rhombohedral LaAlO3, substitutional In impurity at the La site, chemical potentials referenced to the elemental phases by rev-vdW-DF2 with HSE06 band edges (remark: not checked against measurements) => formation energy with the Fermi level at midgap 6.58 eV, equilibrium charge state for a mid-gap Fermi level 0.00 e
zinc-blende InSb, substitutional Br impurity at the Sb site, chemical potentials referenced to the elemental phases by HSE06 (remark: an unsure finite-size correction; not checked against measurements) => formation energy with the Fermi level at midgap -0.12 eV, equilibrium charge state for a mid-gap Fermi level 2 e, formation energy at the VBM for charge state +2 -0.48 eV
luzonite Ga3AlAs4 [P-43m], substitutional Co impurity at the Ga site, ordered alloy, elemental reference states for all atomic chemical potentials by r²SCAN with HSE06 band edges (remark: not checked against measurements) => formation energy with the Fermi level at midgap 1.39 eV, equilibrium charge state for a mid-gap Fermi level -1 e
cubic InAl3P4 (indium aluminum phosphide) [P-43m], interstitial Co atom, ordered alloy, elemental reference states for all atomic chemical potentials by r²SCAN with HSE06 band edges (remark: a lower state may be missing; not checked against measurements) => formation energy with the Fermi level at midgap 1.52 eV, equilibrium charge state for a mid-gap Fermi level 1 e